Simulation summary

Q: What does HLE17 give for In4TeSe2S [No. 6]?
A: The calculated band gap is 0.94 eV.

Task: estimate the MACE-MPA-0 (machine-learned potential) result for ordered Hf0.5Zr0.5N [No. 187] (remark: without LO-TO splitting).
Answer: highest-frequency Γ mode without LO–TO splitting 605 1/cm

Q: What does HSE06 give for a neutral missing Cr atom in BaZnCr2O8 [No. 148] (36-atom cell)?
A: The calculated width of the largest electronic gap close to EF is 3.034 eV, the calculated energy gap between occupied and unoccupied states is 3.034 eV, the cell spin magnetic moment is 6 Bohr magnetons and the maximum local spin moment is 1.530 Bohr magnetons.

Task: estimate the LDA result for a (100)-oriented SrIr2In2 surface [No. 139] (6.7 Å film).
Answer: WF 4.11 eV